Calculations on a (11-20)-oriented surface of trigonal cobalt nickel silicide (CoNi2Si6) (space group P-3m1) (t_film = 3.8 Å) with DFT-PBEsol yield a ⟨dNN⟩ of 2.281 Å, a film thickness measured between the outermost atomic centers of 2.051 Å and a minimum nearest-neighbour distance of 2.263 Å. With DFT-r2SCAN, we obtain for the (010) surface of Ta3NbC4 (space group C2/m) (4.7 Å film) a ⟨dNN⟩ of 2.171 Å, a film thickness measured between the outermost atomic centers of 3.198 Å and a minimum nearest-neighbour distance of 2.096 Å. With DFT-r2SCAN, we obtain for a (11-20)-oriented surface of alpha-MoB2 (space group P6/mmm) (t_film = 6.0 Å) a ⟨dNN⟩ of 1.930 Å, a film thickness measured between the outermost atomic centers of 4.635 Å and a minimum nearest-neighbour distance of 1.681 Å. Calculations on a (100)-oriented surface of orthorhombic Ni3Sb (t_film = 6.3 Å) with DFT-PBEsol yield a ⟨dNN⟩ of 2.536 Å, a film thickness measured between the outermost atomic centers of 4.460 Å and a minimum nearest-neighbour distance of 2.515 Å. With DFT (LDA), we obtain for a (11-20)-oriented surface of rhombohedral InBP2 (space group R3m) (t_film = 5.4 Å) a ⟨dNN⟩ of 2.058 Å, a film thickness measured between the outermost atomic centers of 4.295 Å and a minimum nearest-neighbour distance of 1.892 Å. With PBE+D3(BJ), we obtain for a nanosheet of rhombohedral Ce2TeI2 (space group R-3m) (2 ML) a ⟨dNN⟩ of 3.146 Å, a vertical height h between the lowest and highest atoms of 18.62 Å and a mean interlayer spacing ⟨d⟩ of 10.94 Å. Calculations on a (110)-oriented surface of tetragonal CrB (space group I41/amd) (t_film = 4.1 Å) with DFT-PBEsol (remark: doubtful) yield a ⟨dNN⟩ of 1.893 Å, a film thickness measured between the outermost atomic centers of 2.575 Å and a minimum nearest-neighbour distance of 1.698 Å. With DFT-PBEsol, we obtain for a (110)-oriented surface of tetragonal cobalt nickel silicide (CoNiSi2) (space group P4/mmm) (t_film = 11.8 Å) a ⟨dNN⟩ of 2.344 Å, a film thickness measured between the outermost atomic centers of 9.941 Å and a minimum nearest-neighbour distance of 2.251 Å.